Calculations on the (100) surface of RuB in I41md (8.5 Å film) with rev-vdW-DF2 (remark: doubtful: it includes the strain energy of another functional's geometry) yield a surface energy γ of 3.5 J/m².

With HSE12s, we obtain for a slab cut parallel to the (11-20) plane of intermetallic BaLa3 (~11 Å thick, outermost Ba replaced by Sr) a density of states within about 0.2 eV of the Fermi energy of 1.369 states/eV per atom.

With r²SCAN, we obtain for a Ni_B center (next to 1 As and 3 P) in B7P2As3Sb2 in R3m (1 of 28 replaced) a lattice parameter a of 3.447 Å, a lattice constant c of 59.09 Å, a mean dopant–neighbour distance over the 4 closest atoms of 2.187 Å and a change in average atomic volume of 1.020 %.

With r2SCAN+rVV10, we obtain for intermetallic Ni3Al8 in C2/m a density of states within about 0.4 eV of the Fermi energy of 0.461 states/eV per atom.

With HISS, we obtain for a Na_Ta^0 center in NaBaTa2O6 (sodium barium tantalum oxide) in Cmmm (30-atom supercell) a density of states within about 0.4 eV of the Fermi energy of 0.445 states/eV per atom.

Calculations on Ru substituting for Ti in Heusler TiCo2Al in Fm-3m (1 in 8) with PBEsol+DMFT yield a largest long-lived d-shell local moment in the paramagnetic state of 0.498 μ_B and a largest instantaneous d-shell moment m_inst of 1.584 μ_B.

Calculations on the (100) surface of SrMg2AuGa in I4mm (4.4 Å film) with GGA-PBEsol yield a density of states within about 0.2 eV of the Fermi energy of 0.639 states/eV per atom.

Calculations on the (110) surface of FeCoPt2 in Pmmm (8.7 Å film) with GGA-PBEsol yield a mean nearest-neighbor separation of 2.564 Å, a film thickness t from the outermost nuclear positions of 6.462 Å and a minimum atomic pair distance r_min of 2.506 Å.

Calculations on a neutral B-on-Ir antisite in Ba2Ir2BGe2 in C2/m (28-atom cell) with r2SCAN+SOC yield a density of states within about 0.4 eV of the Fermi energy of 0.309 states/eV per atom.

With HSE, we obtain for a Se_N center in delta-tungsten mononitride (1 of 18 replaced) (remark: doubtful: the cells may differ in a second way, such as a distortion that only some of them made, so their differences needn't come from the stated change) a substitution energy of 3.9 eV.

With GGA-PBEsol, we obtain for an intermetallic Fe2Co2Ni(11-20) slab in R3m (3.7 Å thick) a work function of 4.4 eV.

Calculations on a P_O center (site 3 of 8) in NbTi3O8 (niobium titanium oxide) in Cm (1 of 24 replaced) with GGA-PBEsol yield a substitution energy of 6.3 eV.

With GGA-PBEsol, we obtain for a (100)-oriented surface of BeAg2SnS4 (beryllium silver tin sulfide) in I-42m (5.2 Å thick) a theoretical electronic band gap of 0.8 eV.

With GGA-PBEsol, we obtain for Ag5BiTe6 (silver bismuth telluride) in C2/m a heat of formation of 0.0 eV/atom.

With TM, we obtain for intermetallic Zr3Co2Sn3 in P-62m a theoretical electronic band gap of 0.0 eV.

With r²SCAN, we obtain for Hf substituting for Sr in SrRuRhP2 in I-4m2 (1 in 5) (remark: doubtful: the cell's symmetry or starting geometry may have kept it from a lower structure) a substitution energy of 3.7 eV.

With HSE06+D3(BJ), we obtain for a Ta_W^0 center in TaWS4 (tantalum tungsten sulfide) in R3m (24-atom supercell, referenced to the pure elements) (remark: doubtful: it includes the strain energy of another functional's geometry) a formation energy E_f of -1.0 eV.

With PBEsol+DMFT, we obtain for a neutral Ta-on-Mn antisite (6-fold site) in Mn2InTaO6 in R3 (40-atom cell) a largest long-lived d-shell local moment in the paramagnetic state of 4.831 μ_B and a largest instantaneous d-shell moment m_inst of 4.849 μ_B.

Calculations on Sr2Pd2Al in Fdd2 with optB88-vdW yield a density of states within about 0.2 eV of the Fermi energy of 0.539 states/eV per atom.

With SevenNet-0 (machine-learned potential), we obtain for YCo2P2 in P4/nmm a softest optical mode frequency at q = 0 (negative if unstable) of 62.98 cm⁻¹.

With HSE, we obtain for dimolybdenum carbide in P-31m a density of states within about 0.4 eV of the Fermi energy of 0.503 states/eV per atom.

With GGA-PBEsol, we obtain for LuAP in Pm-3m a V/N of 10 A^3/atom.

Calculations on an intermetallic TiTaIr2(110) slab in P4/mmm (10.2 Å thick) with r²SCAN yield a work function of 4.5 eV.

With GGA-PBEsol, we obtain for a V_Se^0 center (site 4 of 8) in ordered CuGa0.75Al0.25Se2 in P1 (32-atom supercell) an average displacement of first-nearest-neighbor atoms away from the defect site of 0.022 Å and a maximum atomic displacement in the host lattice of 0.661 Å.

With r²SCAN, we obtain for a (100)-oriented surface of BaNiO2 (barium nickel oxide) in Cmcm (11.3 Å thick) a mean nearest-neighbor separation of 2.037 Å, a film thickness t from the outermost nuclear positions of 10.37 Å and a minimum atomic pair distance r_min of 1.797 Å.

Calculations on a K_Ta center in M-gadolinium tantalate (1 of 8 replaced) with r²SCAN yield a net spin magnetization integrated over the cell of 52 μ_B and a maximum atom-resolved spin moment of 6.933 μ_B.

Calculations on an intermetallic CoGa2Al6(110) slab in Immm (13.5 Å thick) with HSE yield a theoretical electronic band gap of 0.0 eV.

With PET-OMat-S (machine-learned potential), we obtain for the (110) surface of MnP-type PdSi in Pnma (8.7 Å film) a surface energy γ of 1.2 J/m².

Calculations on ordered Cd0.5Mg0.125Hg0.125Zn0.25Te in Imm2 with HSE yield a V/N of 33 A^3/atom.

With BEEF-vdW, we obtain for an intermetallic Ba5Sr4Mg(101) slab in P4/mmm (12.9 Å thick) (remark: doubtful: it includes the strain energy of another functional's geometry) a surface energy γ of 0.4 J/m².

Calculations on Y6Lu2O (yttrium lutetium oxide) in Fm-3m with r2SCAN+rVV10 yield a density of states within about 0.4 eV of the Fermi energy of 1.251 states/eV per atom.

With r2SCAN+rVV10, we obtain for ordered ScZr0.5Ti1.5MnP2 in Cm (remark: doubtful) a net spin moment of 0.3 μB per atom.